{"formula": "Mn4ZnGaN2", "sg": "P-6m2, #187", "xc": "OFR2", "remark": "doubtful: it includes the strain energy of another functional's geometry", "energy of formation [eV/atom]": -0.34}
{"formula": "GeHfS2Te2", "sg": "P-3m1", "xc": "vdW-DF-C09", "energy of formation [eV/atom]": -0.63}
{"formula": "CdHg2S2Se", "sg": "Cmc2_1, #36", "xc": "DFT (PBEsol)", "energy of formation [eV/atom]": -0.31}
{"formula": "MoNi2Si2", "sg": "I4/mmm, #139", "xc": "TM", "energy of formation [eV/atom]": -0.47}
{"formula": "KFeO3", "sg": "R-3, #148", "xc": "LAK", "remark": "doubtful: it includes the strain energy of another functional's geometry", "energy of formation [eV/atom]": -1.49}
{"formula": "TaNb2Mo3", "sg": "P2/m, #10", "xc": "PET-MAD-S 1.6 (machine-learned potential)", "energy of formation [eV/atom]": -0.06}
{"formula": "MnCu4S5", "sg": "I-4, #82", "xc": "BEEF-vdW", "energy of formation [eV/atom]": -0.36}
{"formula": "NaZn2AlSe4", "sg": "P1, #1", "xc": "DFT-LDA", "remark": "doubtful: it includes the strain energy of another functional's geometry", "energy of formation [eV/atom]": -0.76}
{"formula": "Li3RhO4", "sg": "I4/mmm, #139", "xc": "AM05", "remark": "doubtful: it includes the strain energy of another functional's geometry", "energy of formation [eV/atom]": -1.18}
{"formula": "TaNbRu2Co4", "sg": "Pmm2, #25", "xc": "r²SCAN-L", "remark": "doubtful: it includes the strain energy of another functional's geometry", "energy of formation [eV/atom]": -0.13}
{"formula": "Na2GaH5", "sg": "P4/mmm", "xc": "DFT (r2SCAN)", "energy of formation [eV/atom]": -0.06}
{"formula": "silver chromium thiophosphate", "sg": "P2/c, #13", "xc": "DFT-LDA", "remark": "not the ground state; doubtful: it includes the strain energy of another functional's geometry", "energy of formation [eV/atom]": -0.43}